compound  symmetry  case  method  remark  result
h-BN-like bulk Al0.75Sc0.25N (layers kept flat) with 8.33% cation-site Zn and 8.33% anion-site O substitution  -  unstressed, disorder represented by a single Al32Sc12Zn4N44O4 quasirandom cell  r2SCAN+rVV10  not checked against measurements  energy relative to the wurtzite phase 131.8 meV per formula unit
bare monoclinic HfO2(-111)  -  one impact of a neutral 25 eV He atom, incident along the normal, aimed at a point 0.1 Å from the highest Hf atom, on a line that passes 1.69 Å from O at the top and 0.10 Å from Hf 0.9 Å below the top, slab at 0 K, depths below the host's highest atom, negative above it  r2SCAN molecular dynamics  one trajectory, not a mean  gain in potential energy (at 13.4 fs) 0.30 eV; gain in potential energy (at 15.4 fs) 0.15 eV; gain in potential energy (at 17.3 fs) 0.19 eV; gain in potential energy (at 57.4 fs) 1.35 eV
dissociation of adsorbed COOH into CO2* and H* on Si-terminated Mo5Si3(110)  -  -  harmonic transition-state theory on RPBE//rev-vdW-DF2  -  log10 of the forward rate constant in s⁻¹ (200 °C) 4.6; log10 of the forward rate constant in s⁻¹ (300 °C) 6.0; log10 of the forward rate constant in s⁻¹ (400 °C) 7.0; log10 of the backward rate constant in s⁻¹ (300 °C, per site at unit coverages) 3.7
copper  Fm-3m  under uniaxial tension along [111], all other stress components relaxed  r2SCAN  past the first instability in r2SCAN  strain energy (at 12.5% tensile strain) 99.9 meV/atom; strain energy (at 15% tensile strain) 135.7 meV/atom; strain energy (at 17.5% tensile strain) 173.8 meV/atom; strain energy (at 18.1% tensile strain) 182.9 meV/atom; strain energy (at 18.8% tensile strain) 192.8 meV/atom; strain energy (at 20% tensile strain) 212.7 meV/atom
amorphous SiCN:H dielectric whose H atomic fraction is 39% (represented by Si36N22C28H54)  -  reaction Si-H + NH3 → Si-NH2 + H2 of one molecule with one Si-H bond, one site selected as typical, initial bond length 1.47 Å, attacked Si linked to 1 H and 3 N, leaving-group H to 1 Si  PBE0-D3(BJ) on r2SCAN+rVV10 geometries  not checked against measurements; the glass is a bond-switching model  energy of the molecule beside the bond before it reacts (relative to the free gas and the empty glass) -0.44 eV
bare W(110)  -  reaction MoOCl4 → MoOCl3* + Cl* at a full inhibitor layer of acetylacetone (enol) (bound by Hacac → C5H7O2* + ½ H2; 2.7 per nm²), less one molecule per cell,, 1.48 nm² cell, gas at 10 Pa  transition-state theory on optB88-vdW//r2SCAN+rVV10  not checked against measurements; with estimated vibrations  log10 of the rate constant of the reaction from the adsorbed state in s⁻¹ (400 °C) 5.3
polar orthorhombic (Pca2_1) HfO2, Mo on 12.5% of cation sites, compensating cation vacancies on 6.25% of cation sites  -  unstressed, disorder represented by a single Hf26Mo4O64 quasirandom cell  LDA  not checked against measurements  lattice constant a 5.189 Å; lattice constant b 4.956 Å; lattice constant c 5.001 Å
ZB gallium arsenide  -  Ni atom occupying a Ga lattice site  r2SCAN  -  distance from the Ni atom to its nearest neighbour, As (charge -1) 2.33 Å; displacement of the Ni atom from the lattice site (charge -1) 0.08 Å; distance from the Ni atom to its nearest neighbour, As (charge -2) 2.29 Å; displacement of the Ni atom from the lattice site (charge -2) 0.02 Å